First-principles data

HSE06@PBE predicts that bismuth oxyselenide in R3m, No. 160 (same cell size and shape as Bi2O2Te) has a computed band gap Eg of 1.75 eV.

PBE gives HfTi2N3 in C2/m (-1.5% biaxial strain in the (001) plane) an atomic volume of 10.2 Å³/atom.